Simulation summary

With r2SCAN with HSE06 band edges, we obtain for a Ge-on-Zn antisite in ZnGeAsP [Cc] (remark: further charges may be stable) an unpaired-spin count for q = +2 of 0.00, an unpaired-spin count for q = +1 of 1 and an unpaired-spin count for q = 0 of 0.00. With HSE06, we obtain for the H interstitial in Ga4AsP3 [P-43m] a transition level (1+/1-) above E_v of 1.19 eV and a transition level (1+/1-) below E_c of 0.75 eV. With HSE06, we obtain for an O vacancy in CsK2Ho(PO4)2 [P-3m1] (site 2d at 1/3 2/3 0.92) (remark: further charges may be stable; 4f levels left out) a double donor level (2+/1+) above E_v of 1.57 eV, a double donor level (2+/1+) below E_c of 5.23 eV, a donor level (1+/0) above E_v of 2.50 eV and a donor level (1+/0) below E_c of 4.31 eV. With r2SCAN, we obtain for the (100) face of half-Heusler ScPtSb [F-43m] (terminated by half a plane of Pt, with ScSb beneath) an outward relaxation of surface Pt atoms relative to the slab center of -0.48 Å. Calculations on the (11-20) face of Sr6YFe(BO3)6 [R-3] (SrO-terminated, with Sr beneath) with r2SCAN+U yield a computed E_g(surface) of 2.42 eV. With r2SCAN, we obtain for La4V5Si4O22 [C2/m] a nearest-neighbour bond length d(Si–O) of 1.59 Å, a nearest-neighbour bond length d(V–O) of 1.96 Å and a nearest-neighbour bond length d(La–O) of 2.43 Å. With r2SCAN with HSE06 band edges, we obtain for F incorporated on the O sublattice in zircon-type ScAsO4 [I41/amd] an E_ZPL (hole capture, initial charge -1) of 3.33 eV, a lattice reorganization energy λ (h⁺ capture, initial q = -1) of 1.39 eV, a mean phonon energy of the q → q + 1 hole-capture transition with q = -1 of 57 meV, a lower bound to the Huang-Rhys S factor for hole capture at a centre in charge state -1 of 24.3, a classical activation energy for non-radiative capture of a hole by the defect with charge -1 of 0.68 eV and an emission maximum assuming radiative hole capture by a center of charge -1 of 1.94 eV. With r2SCAN, we obtain for the (0001) face of La5Sn3 [P63/mcm] (terminated by 2 La, with La3Sn3 beneath) a work function Φ of 2.28 eV. Calculations on the (101) surface of Pt5AlP [P4/mmm] (ending in half a plane of Pt over Pt and Pt) with r2SCAN yield a mean of the two principal surface stresses (tension positive) of 1.4 N/m. With r2SCAN with HSE06 band edges, we obtain for N on O's site in K2Pb(SO4)2 [R-3m] (site 6c at 0 0 0.33) a zero-phonon energy for electron capture at a centre of charge 0 of 3.97 eV, a reorganization energy for electron capture by the q = 0 defect of 1.75 eV, an average vibrational quantum for electron capture by a centre of charge 0 of 69 meV, a classical barrier for nonradiative electron capture in the 0 charge state of 0.71 eV, an emission maximum assuming radiative electron capture by a center of charge 0 of 2.23 eV and an emission FWHM at room temperature for electron capture in charge state 0 of 0.88 eV. Calculations on a Cd vacancy in stannite Ag2CdSnS4 with HSE06 (remark: further charges may be stable) yield a transition level (0/2-) above E_v of 0.62 eV and a transition level (0/2-) below E_c of 0.69 eV. Calculations on the (001) surface of Sc4Pd3Cu [P4/mmm] (ending in Cu over Sc) with r2SCAN yield a work function Φ of 4.34 eV.